First-principles data

MgGeN$_{2}$ (magnesium germanium nitride) [R-3m, no. 166], uniaxial [11-20] strain of -1% by PBEsol+D3 -> atomic volume 9.4 Å^3/atom
Sc$_{2}$Se$_{3}$ (scandium(III) selenide) [P2$_{1}$/m, no. 11] by PET-OMAD-S (machine-learned potential) -> shear modulus (VRH average) 23.01 GPa, Hill-averaged Young's modulus 57.10 GPa, Poisson's ratio (Hill) 0.241, v$_{L}$ (polycrystal) 3.834 km s⁻¹, speed of sound (shear waves, polycrystal) 2.240 km s⁻¹, θ$_{D}$ from the mean sound velocity 257.6 K
K$_{2}$CuIrH$_{6}$ [P-3m1, no. 164], biaxial ε$_{∥}$ = -0.5%, (0001) plane by PBEsol+SOC -> strain energy E$_{s}$ 0.117 meV atom⁻¹, ⟨σ$_{∥}$⟩ (tension positive) -0.278 GPa
TiCrRu5Ir [Amm2] by DFT-PBEsol -> v$_{L}$ (polycrystal) 6.372 km s⁻¹, speed of sound (shear waves, polycrystal) 3.501 km s⁻¹, θ$_{D}$ from the mean sound velocity 488.7 K
Ga$_{2}$AlP$_{2}$As [P3m1, no. 156], biaxial ε$_{∥}$ = +3.6%, (0001) plane by MS0 -> strain energy E$_{s}$ 26.02 meV atom⁻¹, ⟨σ$_{∥}$⟩ (tension positive) 5.829 GPa
K$_{2}$CaCdBi$_{2}$ [P-4m2, no. 115] by DFT-r2SCAN -> average electron effective mass 0.08 m₀
Ti$_{3}$Zn$_{6}$Si$_{2}$Ge [C2/m, no. 12] by r2SCAN+D3(BJ)-ATM -> density of electronic states g(E) within roughly 0.4 eV on either side of the Fermi level 0.313 states/eV per atom, mixing energy relative to TiZn$_{2}$Si and TiZn$_{2}$Ge in the P4/mmm structure 1.256 meV atom⁻¹
Ba2CaTe3 [P-3m1] by mBJ -> average electron effective mass 0.44 m₀